Computed values

With DFT (r2SCAN), we obtain for rhombohedral Ti2Co3Ga (R-3m) a density of states within about 0.2 eV of the Fermi level of 0.909 states/eV per atom.

With PET-MAD-S 1.6 (machine-learned potential), we obtain for cubic Sc4Po3Te (Pm-3m) (remark: without LO-TO splitting) a highest zone-center phonon of 189 cm⁻¹.

With DFT (r2SCAN), we obtain for hexagonal Lu2AsTe (P6_3/mmc) a lowest optical phonon at the zone centre (negative if imaginary) of 56.16 cm⁻¹.

Calculations on rhombohedral Ge2AlTaO6 (R-3) with hybrid DFT (HSE06) yield a calculated smallest direct gap of 3.574 eV.

Calculations on tetragonal MnCo2Ir2ZnGa2 (P4mm) with DFT (r2SCAN) yield a magnetic moment of 0.7 μB per atom.

With EAM (force field), we obtain for tetragonal Pd5Au (P4/mmm) a bulk modulus of 187 GPa.

Calculations on orthorhombic In2AlGaP2As2 (Cmm2) with PET-OMat-S (machine-learned potential) yield a volume of 25 Å³ per atom.

Calculations on MgCd3S2TeSe (Pm) with HSEsol yield a calculated smallest direct gap of 1.416 eV.